DFT results

With HSE06 on r²SCAN geometries, we obtain for an In atom (neighbours O at 2.08, 2.09, 2.10, 2.11 and 2.23 Å; nearest metal Zn at 3.12 Å; 4.37 Å from the defect) at an O vacancy holding one H (charge 0; as H on metal; the missing O was bonded to 3 In and 1 Ga; nearest metals Ga at 1.9 Å, In at 2.6 Å, In at 2.6 Å, In at 3.2 Å and Ga at 3.2 Å) in low-density amorphous InGaZnO4 (5.53 g/cm³) (remark: not checked against measurements; a learned potential made the glass; this method's Ga and In couplings were 30 to 70% too small in two measured radicals; the isotropic part lacks core polarization; this form is never the stable one in HSE06) a ¹¹⁵In isotropic hyperfine coupling constant of 25.4 MHz, a smallest-magnitude eigenvalue of the In-115 hyperfine matrix of 23.7 MHz, a principal value of A(¹¹⁵In) with the second-largest magnitude of 23.8 MHz and a strongest principal hyperfine coupling to the indium-115 nucleus of 28.8 MHz.